cubic Cs2AgBiCl6; strained cells' stresses (r2SCAN); longitudinal modulus, as AMSET was given it: 42 GPa
chalcopyrite ZnSiAs2, temperature: 300, carriers: electrons, doping: 19; r2SCAN meta-GGA; longitudinal modulus, as AMSET was given it: 142 GPa
Mg4Te3Se (Pmm2), temperature: 600, bands: hse06, carriers: holes, doping: 19; strained cells' stresses (r2SCAN+rVV10); longitudinal modulus, as AMSET was given it: 60 GPa
SrGa4Se7 (Pc), temperature: 900, bands: hse06, carriers: holes, doping: 19; strained cells' stresses (r2SCAN+rVV10); longitudinal modulus, as AMSET was given it: 50 GPa
CuGaTeS (Cc); strained cells' stresses (r2SCAN+rVV10); longitudinal modulus, as AMSET was given it: 115 GPa
BeZnSi2As4 (I-4); strained cells' stresses (r2SCAN); longitudinal modulus, as AMSET was given it: 153 GPa
Ba2Sc2O5 (Pbam), temperature: 300, carriers: electrons, doping: 19; r2SCAN meta-GGA; longitudinal modulus, as AMSET was given it: 180 GPa
InGeSe3 (R-3), temperature: 600, bands: hse06, carriers: electrons, doping: 19; strained cells' stresses (r2SCAN+rVV10); longitudinal modulus, as AMSET was given it: 57 GPa
NaInSn2 (P212121); strained cells' stresses (r2SCAN+rVV10); longitudinal modulus, as AMSET was given it: 64 GPa
Sc2O2S (P63/mmc); strained cells' stresses (r2SCAN+rVV10); longitudinal modulus, as AMSET was given it: 257 GPa
ordered Cd0.8Zn0.2Te (R3m); strained cells' stresses (r2SCAN+rVV10); longitudinal modulus, as AMSET was given it: 63 GPa
LaRhTeO6 (P-31c), temperature: 600, carriers: electrons, doping: 19; strained cells' stresses (r2SCAN+rVV10); longitudinal modulus, as AMSET was given it: 224 GPa
BeZnSn2As4 (I-4), temperature: 300, bands: hse06, carriers: electrons, doping: 19; strained cells' stresses (r2SCAN); longitudinal modulus, as AMSET was given it: 119 GPa
CuBeGaSe3 (I-42d), temperature: 600, bands: hse06, carriers: electrons, doping: 19; strained cells' stresses (r2SCAN+rVV10); longitudinal modulus, as AMSET was given it: 128 GPa
BiRhS (P213); strained cells' stresses (r2SCAN+rVV10); longitudinal modulus, as AMSET was given it: 218 GPa
MgSb4Te7 (P-3m1); strained cells' stresses (r2SCAN+rVV10); longitudinal modulus, as AMSET was given it: 59 GPa
Mg4TeSe3 (Pmn21), temperature: 900, bands: hse06, carriers: electrons, doping: 19; strained cells' stresses (r2SCAN+rVV10); longitudinal modulus, as AMSET was given it: 68 GPa
K2Ni3Se4 (Fddd); strained cells' stresses (r2SCAN+rVV10); longitudinal modulus, as AMSET was given it: 49 GPa
Ag2GeO3 (P212121); strained cells' stresses (r2SCAN); longitudinal modulus, as AMSET was given it: 112 GPa
MgGa2S4 (R-3m), temperature: 300, carriers: electrons, doping: 19; strained cells' stresses (r2SCAN+rVV10); longitudinal modulus, as AMSET was given it: 76 GPa
SrV2O6 (Pnma); strained cells' stresses (r2SCAN); longitudinal modulus, as AMSET was given it: 145 GPa
ordered Mg0.75Zn0.25Se (P-43m); strained cells' stresses (r2SCAN+rVV10); longitudinal modulus, as AMSET was given it: 80 GPa
Ga2TeSe2 (I41md); strained cells' stresses (r2SCAN+rVV10); longitudinal modulus, as AMSET was given it: 55 GPa
Y2TeSe2 (Immm); strained cells' stresses (r2SCAN); longitudinal modulus, as AMSET was given it: 74 GPa